Computed values

| formula | space group | method | result |
|---|---|---|---|
| rhombohedral Ag$_{3}$BSe$_{3}$ | R$\bar{3}$c | GGA-PBE | ρ$_{calc}$ 5.612 g cm⁻³; average nearest-neighbour interatomic distance 2.279 Å; a-axis length 10.79 Å; c-axis length 20.11 Å; average Se-site bond length (first coordination sphere) 1.972 Å |
| tetragonal HfWS$_{5}$ | I4mm | GGA-PBE | ρ$_{calc}$ 3.545 g cm⁻³; average nearest-neighbour interatomic distance 2.295 Å; a-axis length 6.509 Å; c-axis length 11.56 Å; mean bond length between the S site and its 2 nearest neighbours 2.361 Å |
| AuAgCd6 | R-3m | GGA-PBE | ρ$_{calc}$ 9.811 g cm⁻³; average nearest-neighbour interatomic distance 2.976 Å; a-axis length 4.885 Å; c-axis length 24.06 Å; average Cd-site bond length (first coordination sphere) 3.049 Å |
| SbGaAl6N8 | Pm | GGA-PBEsol | ρ$_{calc}$ 4.263 g cm⁻³; average nearest-neighbour interatomic distance 1.909 Å; a-axis length 5.526 Å; cell parameter along the b axis 3.131 Å; c-axis length 10.48 Å; conventional unit-cell parameter β 92.18 deg |